First-principles data

crystal, symmetry, case, method, remark, substitution energy E_sub [eV]
tetragonal In3Mg12Rh, P4/mmm, "Ga_In defect (site 2 of 2), 1 in 6", LAK, doubtful: it includes the strain energy of another functional's geometry, 0.09
tetragonal Br2Cl4K2Mn, I4/mmm, "In_Mn defect, 1 in 4", DFT-PBEsol, -, 0.59
rhombohedral Au4In2LaSc, R-3m, "Cd_Au defect (14-fold site), 1 in 16", mBEEF, doubtful: it includes the strain energy of another functional's geometry, 0.70
tetragonal CoCuPdPt, P4mm, "Fe_Co defect, 1 in 8", r2SCAN+rVV10, doubtful: it includes the strain energy of another functional's geometry, -0.71
rhombohedral InSc2Se, R-3m, "Sn_In defect, 1 in 7", r2SCAN+SOC, doubtful: it includes the strain energy of another functional's geometry, -0.43
trigonal Pt3S2Se2Te2, P3m1, "N_S defect (site 2 of 2), 1 in 8", OFR2, doubtful: it includes the strain energy of another functional's geometry, 3.07
Na3ScF6, P21/c, "H substituting for F (site 1 of 3), 1 in 24", r2SCAN+rVV10, -, 5.38
cubic AgAl7, Fm-3m, "Zn_Al defect (next to 2 Ag and 10 Al), 1 in 28", MS-B86bl, doubtful: it includes the strain energy of another functional's geometry, 0.12